DFT results

titanium monosilicide (TiSi) (Pnma), interstitial niobium diffusion, b < c < a / r2SCAN meta-GGA (remark: not checked against measurements; a lower path may be missing) / Em in the (100) plane 1.59 eV / activation energy for migration in three dimensions 1.63 eV / transition-state solution energy of Nb, highest saddle, vs. elemental bulk Nb 6.90 eV / migration barrier for purely interstitial diffusion, without occupying a host lattice site 0.84 eV
in-plane migration of the B interstitial along the Σ3 (112)[11̄0] symmetric tilt boundary of CsCl-structure RhAl / r2SCAN meta-GGA (remark: not checked against measurements) / migration barrier along [11̄0] 1.39 eV / migration barrier along [111̄] 1.68 eV / lowest-direction migration energy relative to bulk 0.75 eV / migration barrier in the easiest direction minus the bulk's, plus the segregation energy -1.47 eV